4H-SiC (P63mc), Y on C's site, 4H polytype, quasi-cubic (k) C site, charge +2, 1 unpaired electron, Y relaxed off the site, no free-carrier scattering, 1e20 defects/cm³ by PBEsol (partly with r2SCAN force constants) + T-matrix and Boltzmann transport (remark: the same calculation in r2SCAN missed its lab check on dopants that give free carriers; the defect's scattering is probably a little low; leaves out scattering by the defect's spin or reorientation; from a small supercell, whose images affect the defect strongly) -> mean defect-induced phonon scattering rate at 2 THz 5.4 ns⁻¹, mean defect-induced phonon scattering rate at 3 THz 64 ns⁻¹, mean defect-induced phonon scattering rate at 4 THz 87 ns⁻¹, mean defect-induced phonon scattering rate at 6 THz 170 ns⁻¹, mean defect-induced phonon scattering rate at 8 THz 230 ns⁻¹, mean defect-induced phonon scattering rate at 12 THz 240 ns⁻¹